Computed values

Formula & Symmetry & System & Functional & Total magnetic moment per atom [μB/atom] & lab value \\
\hline
(112̄0)-oriented rhombohedral BaReF₆ surface & No. 166 & 11.2 Å thick & DFT-PBEsol & 0.38 & - \\
hexagonal VSe₂ & No. 187 & nanosheet, 2-layer stack & rVV10 & 0.32 & - \\
Heusler TiCo₂Si & - & - & DFT-HSE06 & 0.50 & saturation moment per atom = 0.49 μB (L2_1) \\
HfCrS2Te2 & P2/m & - & r²SCAN+rVV10 & 0.43 & - \\
orthorhombic Mn₃B₄ & No. 71 & - & DFT-HSE06 & 1.15 & - \\
monoclinic HfVSe₃Te & No. 8 & nanosheet, 2-layer stack & r²SCAN+D3(BJ) & 0.22 & - \\
(1 1 0)-oriented tetragonal Co₅InAl₄ surface & No. 123 & 4.0 Å thick & DFT-r2SCAN & 0.60 & - \\
tetragonal CoNi₃ & No. 139 & - & DFT-r2SCAN & 1.03 & Co0.25Ni0.75 (alloy, Fm-3m): saturation moment per atom = 0.89 μB \\